Cu (space group Fm-3m, no. 225), cleavage along a (100) plane doped with Pd at Cu sites, Γ_Pd = 3.92 nm⁻² (1 per 4 primitive 2D cells), cell charge q = 0, cleaved between atomic planes spaced by 1.79 Å | RPBE on rescaled r²SCAN geometries (remark: not checked against measurements) | change in unrelaxed cleavage energy per Pd atom with respect to the pristine crystal: 0.00 eV | critical stress σc for rigid cleavage, estimated at the r²SCAN peak-stress opening: 18.6 GPa | relative change in maximum cleavage stress with respect to the pristine crystal, estimated at the separation where the r²SCAN traction peaks: 2.0 %